DFT results

Compound; Space group; Method; Result; measured
Nb2MoO3; P4/mmm; PBEsol; "crystal density 7.63 g/cc; energy relative to competing phases 165 meV per atom; electronic DOS g(EF) 0.49 per eV per atom"; -
K2S; P-62m; r²SCAN+rVV10; "crystal density 2.05 g/cc; energy relative to competing phases 12 meV per atom; atomization energy per atom 2.90 eV atom⁻¹"; "K2S (Fm-3m): cohesive energy 2.89 eV per atom (heats of formation); K2S (phase not stated): density 1.805 g/cm³ (287 K, cubic)"